Calculated properties

PBEsol+DMFT gives Zr3TiMoC4 in Cm a highest long-lived on-site d-electron moment in the paramagnetic (PM) phase of 0.161 μB and a maximum instantaneous local moment of a d shell of 1.750 μB.
PBEsol+DMFT gives Cu on the Ni site (Cu_Ni) in NbNi3Se4 in P-43m (site fraction 1/12) a highest long-lived on-site d-electron moment in the paramagnetic (PM) phase of 0.437 μB and a maximum instantaneous local moment of a d shell of 1.660 μB.
PBEsol+DMFT gives Zn substituting for Au (next to 5 Au, 4 Sc and 1 V) in ScVAu4 in P4/mmm (1 in 16) a highest long-lived on-site d-electron moment in the paramagnetic (PM) phase of 2.563 μB and a maximum instantaneous local moment of a d shell of 2.967 μB.
PBEsol+DMFT predicts that MnFe2F8 in I-42m (remark: not the ground state) has a highest long-lived on-site d-electron moment in the paramagnetic (PM) phase of 4.904 μB and a maximum instantaneous local moment of a d shell of 4.913 μB.
PBEsol+DMFT gives Be3Mn4Si3O12Se in P-43n (remark: not the ground state) a highest long-lived on-site d-electron moment in the paramagnetic (PM) phase of 4.862 μB and a maximum instantaneous local moment of a d shell of 4.876 μB.
PBEsol+DMFT predicts that the (110) surface of ZrTi2Fe3 in P4/mmm (4.2 Å film) has a highest long-lived on-site d-electron moment in the paramagnetic (PM) phase of 0.569 μB, a maximum instantaneous local moment of a d shell of 1.827 μB and a mass enhancement m*/m of 1.538.
PBEsol+DMFT predicts that a (100)-oriented ScNi2Ge2 surface in I4/mmm (3.9 Å thick layer) has a highest long-lived on-site d-electron moment in the paramagnetic (PM) phase of 0.047 μB, a maximum instantaneous local moment of a d shell of 0.984 μB and a mass enhancement m*/m of 1.147.
PBEsol+DMFT predicts that a (100) film of CrP (chromium(III) phosphide) (t ≈ 9 Å, outermost Cr atoms replaced with V) has a highest long-lived on-site d-electron moment in the paramagnetic (PM) phase of 1.786 μB and a maximum instantaneous local moment of a d shell of 2.492 μB.
PBEsol+DMFT gives Fe on the Ni site (Fe_Ni) in Co2NiB in C2 (site fraction 1/8) a highest long-lived on-site d-electron moment in the paramagnetic (PM) phase of 1.425 μB and a maximum instantaneous local moment of a d shell of 2.165 μB.
PBEsol+DMFT gives Pd on the Pt site (Pd_Pt) in Hf6PtBi in Pm-3 (site fraction 1/4) a highest long-lived on-site d-electron moment in the paramagnetic (PM) phase of 0.002 μB and a maximum instantaneous local moment of a d shell of 0.850 μB.
PBEsol+DMFT gives Rb2NbBr2I4 in C2/m a highest long-lived on-site d-electron moment in the paramagnetic (PM) phase of 0.986 μB and a maximum instantaneous local moment of a d shell of 1.725 μB.
PBEsol+DMFT gives ordered SrNiGe0.5Si0.5 in P4mm a highest long-lived on-site d-electron moment in the paramagnetic (PM) phase of 0.063 μB, a maximum instantaneous local moment of a d shell of 0.981 μB and a mass enhancement m*/m of 1.132.
PBEsol+DMFT gives a (110)-oriented VMnFeGa surface in F-43m (4.0 Å thick layer) a highest long-lived on-site d-electron moment in the paramagnetic (PM) phase of 3.254 μB and a maximum instantaneous local moment of a d shell of 3.478 μB.
PBEsol+DMFT predicts that Fe6CoGe in R-3m has a highest long-lived on-site d-electron moment in the paramagnetic (PM) phase of 2.236 μB and a maximum instantaneous local moment of a d shell of 2.560 μB.
PBEsol+DMFT gives Rb2Co2NiS4 in Fmmm a highest long-lived on-site d-electron moment in the paramagnetic (PM) phase of 1.074 μB and a maximum instantaneous local moment of a d shell of 1.532 μB.
PBEsol+DMFT predicts that a (110)-oriented CoPt4Ni surface in P4/mmm (3.8 Å thick layer) has a highest long-lived on-site d-electron moment in the paramagnetic (PM) phase of 1.780 μB, a maximum instantaneous local moment of a d shell of 1.974 μB and a mass enhancement m*/m of 3.148.
PBEsol+DMFT gives Mn on the Nb site (Mn_Nb) in wolframite-type scandium orthoniobate (site fraction 1/4) a highest long-lived on-site d-electron moment in the paramagnetic (PM) phase of 2.272 μB and a maximum instantaneous local moment of a d shell of 2.658 μB.
PBEsol+DMFT gives S on the Se site (S_Se) in Nb3MnSe6 in P6322 (site fraction 1/24) a highest long-lived on-site d-electron moment in the paramagnetic (PM) phase of 4.241 μB and a maximum instantaneous local moment of a d shell of 4.308 μB.
PBEsol+DMFT predicts that the neutral Fe vacancy (V_Fe) in CaFeO2Cl in C2/m (30-atom host supercell) (remark: not the ground state) has a highest long-lived on-site d-electron moment in the paramagnetic (PM) phase of 4.523 μB and a maximum instantaneous local moment of a d shell of 4.574 μB.
PBEsol+DMFT gives a (101)-oriented K2MnCl4Br2 surface in I4/mmm (22.6 Å thick layer) a highest long-lived on-site d-electron moment in the paramagnetic (PM) phase of 3.302 μB and a maximum instantaneous local moment of a d shell of 3.510 μB.
PBEsol+DMFT gives a (110)-oriented quaternary Heusler CrFeCoGe surface (8.0 Å thick layer) a highest long-lived on-site d-electron moment in the paramagnetic (PM) phase of 3.356 μB and a maximum instantaneous local moment of a d shell of 3.638 μB.
PBEsol+DMFT gives I on the Se site (I_Se) in CsCo2Se2 in I4/mmm (site fraction 1/10) a highest long-lived on-site d-electron moment in the paramagnetic (PM) phase of 1.009 μB and a maximum instantaneous local moment of a d shell of 1.646 μB.
PBEsol+DMFT predicts that a (10-10) film of Ta2Fe3Co (thickness ≈ 12 Å, indices referred to the ordered cell) has a highest long-lived on-site d-electron moment in the paramagnetic (PM) phase of 1.403 μB, a maximum instantaneous local moment of a d shell of 2.186 μB and a mass enhancement m*/m of 1.875.
PBEsol+DMFT predicts that Mn2VGeN in I4/mcm (remark: doubtful: the result may owe much to the strain of another method's geometry) has a highest long-lived on-site d-electron moment in the paramagnetic (PM) phase of 2.634 μB and a maximum instantaneous local moment of a d shell of 3.071 μB.
PBEsol+DMFT gives the (001) surface of NiAu2Sn4 in C2/m (5.8 Å film) a highest long-lived on-site d-electron moment in the paramagnetic (PM) phase of 0.077 μB, a maximum instantaneous local moment of a d shell of 0.962 μB and a mass enhancement m*/m of 1.056.
PBEsol+DMFT predicts that a (100) film of IrNi4 (about 8 Å thick ({310} on the underlying cubic axes), with Fe for the outermost Ni) has a highest long-lived on-site d-electron moment in the paramagnetic (PM) phase of 2.823 μB and a maximum instantaneous local moment of a d shell of 2.959 μB.
PBEsol+DMFT gives the neutral Mn vacancy (V_Mn) (site 1 of 2) in Rb2Mn3Se4 in Ibam (36-atom host supercell) (remark: not the ground state) a highest long-lived on-site d-electron moment in the paramagnetic (PM) phase of 4.752 μB and a maximum instantaneous local moment of a d shell of 4.780 μB.
PBEsol+DMFT gives Cl on the B site (Cl_B) in Ni2B (dinickel boride) in I4/mcm (site fraction 1/8) a highest long-lived on-site d-electron moment in the paramagnetic (PM) phase of 0.071 μB and a maximum instantaneous local moment of a d shell of 1.035 μB.
PBEsol+DMFT gives MoBiO4 in Pnc2 a highest long-lived on-site d-electron moment in the paramagnetic (PM) phase of 0.799 μB and a maximum instantaneous local moment of a d shell of 1.651 μB.
PBEsol+DMFT gives a sheet of Mg2MnCl6 in C2/m (1 ML) a highest long-lived on-site d-electron moment in the paramagnetic (PM) phase of 4.868 μB and a maximum instantaneous local moment of a d shell of 4.881 μB.
PBEsol+DMFT gives VNiGe in P21/m a highest long-lived on-site d-electron moment in the paramagnetic (PM) phase of 0.162 μB, a maximum instantaneous local moment of a d shell of 1.863 μB and a mass enhancement m*/m of 1.337.
PBEsol+DMFT gives a neutral interstitial Cu atom (Cu_i) in VCl3 (vanadium trichloride) in P-31m (24-atom host supercell) a highest long-lived on-site d-electron moment in the paramagnetic (PM) phase of 2.201 μB and a maximum instantaneous local moment of a d shell of 2.425 μB.